Task: estimate the MACE-MPA-0 (machine-learned potential) result for Ge1 Hf1 Ta1 (#46).
Answer: heat of formation -0.47 eV/atom